Calculated properties

Calculations on the Sr2Ca2Mg(100) surface (I4/mmm) (4.2 Å thin film) with DFT-HSE06 yield a calculated band gap Eg of 0.00 eV. Calculations on the Hf2Rh2Au(100) surface (P4/mbm) (3.7 Å thin film) with DFT-PBEsol yield a density of states within about 0.2 eV of the Fermi energy of 1.319 states/eV per atom. Calculations on Sn substituting for Cu in chalcopyrite CuAlS2 (I-42d) (1 in 10) with r2SCAN+D3(BJ)-ATM yield a net spin magnetisation per cell of 0.927 μB and a largest single-site spin moment (m_max) of 0.196 μB. Calculations on K2TeI3Br (Fmm2) with DFT-HSE06 yield a formation energy from the elements of -1.09 eV/atom. With MACE-MPA-0 (machine-learned potential), we obtain for neutral antisite Ga on the P sublattice (Ga_P) in Ga7P2As5 (I-4m2) (pure-element reservoirs, 28-atom supercell) an E_f of 1.42 eV. Calculations on a neutral Ir vacancy (V_Ir) (site 3 of 3) in TiIr5 (Cmmm) (36-atom supercell, Ir-rich conditions) with DFT-r2SCAN yield an E_f of 2.49 eV. With DFT-PBEsol, we obtain for the (101) surface of Ag4Zn5Al (P4/mmm) (11.0 Å film) a density of states within about 0.2 eV of the Fermi energy of 0.272 states/eV per atom. With DFT-r2SCAN, we obtain for the Ni3Fe(110) surface (P4/mmm) (5.2 Å thin film) a net magnetic moment μ of 1.31 μB/atom. With DFT (LDA), we obtain for the Ca4Zn3In(100) surface (I4/mmm) (5.2 Å thin film) a workfunction of 2.19 eV. With DFT-r2SCAN, we obtain for a Fe atom occupying an Al lattice site (Fe_Al) in NbRu2Al (Fm-3m) (sublattice concentration 1/8) a lattice parameter along the a axis of 6.155 Å, a mean dopant-site bond length (CN = 8) of 2.662 Å and a ΔV_atom/V_atom of -0.011 %. Calculations on neutral interstitial Sb (Sb_i) in CaScSb (P4/nmm) (simulation box of 24 atoms) with WC yield a density of states within about 0.4 eV of the Fermi energy of 0.923 states/eV per atom. With PET-OMat-S (machine-learned potential), we obtain for RbKPtTe2 (Imm2) a shear modulus (VRH average) of 9.06 GPa, a Young's modulus (Voigt–Reuss–Hill average) of 23.86 GPa, a Poisson's ratio (Hill) of 0.317, a longitudinal wave speed cL in a polycrystal of 2.493 km/s, a polycrystalline transverse sound velocity of 1.291 km/s and a θD from elastic constants of 131.4 K.